We ran r2SCAN+rVV10 on Ag-doped, O-deficient tetragonal Hf0.5Zr0.5O2 (P42/nmc) with Ag on 6.25% of cation sites and compensating vacancies on 4.69% of O sites (fully relaxed Hf15Zr15Ag2O61 supercell, one special quasi-random structure) (remark: the tetragonal cell is distorted, and is tetragonal only on average) and found that its mean net Bader charge of Ag is 0.66 e, its mean net Bader charge of Hf is 2.73 e, its mean net Bader charge of Zr is 2.69 e and its mean net Bader charge of O is -1.35 e.